Calculated properties

We ran r²SCAN+rVV10 on Mg2SrAs2 in P-3m1, #164 (evaluated at temperature T = 300 K) and found that its cubic force at classical thermal amplitudes (% of harmonic) is 18, its percentage contribution of four-phonon processes to the scattering of heat-carrying phonons is 8 and its percentage of κ_lat carried by phonon coherences is 1.

We ran r²SCAN on V4Ca6BaO17 in R-3m, #166 and found that its formation energy per atom is -3.13 eV per atom.

When FeCaSrO4 in I4mm, #107 is calculated with r²SCAN+U (remark: has imaginary modes; without LO-TO splitting), the highest Γ-point phonon frequency is 611 cm^-1.

When half-Heusler SnNiU is calculated with r²SCAN, the magnetization M is 0.00 μB/atom.

When Cu2YBa2TlO7 in P4/mmm, #123 is calculated with r²SCAN (remark: has imaginary modes), the lowest phonon frequency ω_min (imaginary shown as negative) is -141 cm^-1, the phonon cutoff frequency is 632 cm^-1 and the highest zone-centre LO frequency is 631 cm^-1.

When Gd3(BO3)2F3 in C2/c is calculated with r²SCAN, the mean force-constant self-term for Gd is 224 N/m, the mean force-constant self-term for B is 608 N/m, the mean force-constant self-term for O is 323 N/m and the mean force-constant self-term for F is 83 N/m.

We ran r²SCAN+rVV10 on BiAg3Te4 in C2/m, #12 (remark: has imaginary modes) and found that its phonon cutoff frequency is 164 cm^-1.

We ran r²SCAN on CdMgO2 in Cm, #8 and found that its high-frequency dielectric constant is 3.92, its ε_ion is 3.86, its n is 1.98, its optical birefringence is 0.011, its R (below E_g) is 0.108 and its electronic dipole polarizability is 6.53 Å³ per formula unit.

When Sr2GeSe2S2 in Ama2, #40 is calculated with r²SCAN+rVV10 and r²SCAN, the piezoelectric stress coefficient e_33 maximized over crystal orientation is 0.51 C m⁻², the maximum longitudinal piezoelectric strain coefficient is 10.4 pC/N, the largest shear piezoelectric strain coefficient is 21.5 pC/N, the hydrostatic d coefficient magnitude is 3.4 pC/N, the max. longitudinal piezo voltage constant g is 98.2 mV m/N and the largest squared thickness coupling factor is 3.5 %.

We ran r²SCAN with spin–orbit coupling on holes in SrSnS3 in Pnma (remark: The undoped crystal's own electrons and holes change the coefficient by 10 μV/K or more up to 10¹⁸ per cm³ at 900 K, and the second set's often at heavier doping and lower temperature too. Those values hang on the gap, and on giving electrons and holes the same relaxation time. r2SCAN usually makes a gap too narrow. HSE06 gives these bands a gap of 1.61 eV) and found that its Seebeck coefficient at room temperature and a carrier concentration of 1e+18 cm⁻³ is 620 uV/K, its Seebeck coefficient at room temperature and a carrier concentration of 1e+19 cm⁻³ is 422 uV/K, its Seebeck coefficient at room temperature and a carrier concentration of 1e+20 cm⁻³ is 226 uV/K and its Seebeck coefficient at room temperature and a carrier concentration of 1e+21 cm⁻³ is 56 uV/K.

When VNaRb2OF5 in I4mm, #107 is calculated with r²SCAN+U, the Rb RMS displacement per axis at 298 K is 0.115 Å, the Na RMS displacement per axis at 298 K is 0.105 Å, the V RMS displacement per axis at 298 K is 0.083 Å, the O RMS displacement per axis at 298 K is 0.113 Å and the F RMS displacement per axis at 298 K is 0.121 Å.

When Ru3Sr6O14 in P3, #143 is calculated with r²SCAN, the F_vib including zero-point energy at 50 K is 55 meV/atom, the F_vib including zero-point energy at 100 K is 52 meV/atom, the F_vib including zero-point energy at 200 K is 39 meV/atom, the F_vib including zero-point energy at 298 K is 17 meV/atom, the F_vib including zero-point energy at 600 K is -88 meV/atom and the F_vib including zero-point energy at 1000 K is -284 meV/atom.